{"formula": "a-CaMgSi2O6", "case": "reaction Mg-O + HF → Mg-F + H-O of one molecule with one Mg-O bond, at one 1.9 Å bond picked for a low transition state, with the attacked Mg bonded to 4 O, and the leaving O to 1 Si and 1 Mg at an angle of 141° to the bond, in the product", "xc": "r2SCAN+rVV10", "remark": "a learned potential made the glass; other bonds change too; the molecule falls apart with no barrier; the attacked bond doesn't fully break", "attacked-Mg Bader charge [e]": 1.70, "Bader charge on the leaving O atom [e]": -1.51, "AIM charge on the fluorine atom from the reactant molecule [e]": -0.85, "AIM charge on the hydrogen atom being transferred [e]": 0.66}